Simulation summary

Within r2SCAN, Ni2 Si2 Ta1 [Fmmm, orthorhombic] is found to have a unit-cell edge length a of 5.056 Å, a length of lattice vector b of 5.058 Å, a length of lattice vector c of 9.894 Å, a mass density of 9.306 g/cm³, an average distance from each atom to its closest neighbor of 2.337 Å and a mean separation ⟨d⟩ between tantalum and its 16 closest neighbors of 2.914 Å.
Within r2SCAN, Ag3 In1 La3 [P-1, triclinic] is found to have a unit-cell edge length a of 4.619 Å, a length of lattice vector b of 6.088 Å and a length of lattice vector c of 15.31 Å.
Within r2SCAN, N2 Ti3 Zn1 [P63/mmc, hexagonal] is found to have a unit-cell edge length a of 3.025 Å and a length of lattice vector c of 17.97 Å.
In substituting for Au (site 4 of 4) in Ag1 Au9 Mn2 [P4/mmm, tetragonal] (1 out of 18) was studied in PBEsol (remark: not the ground state), where its unit-cell edge length a equals 4.047 Å, its length of lattice vector c equals 12.28 Å, its mean dopant-site bond length (CN = 12) equals 2.898 Å and its relative change in mean atomic volume equals 0.912 %.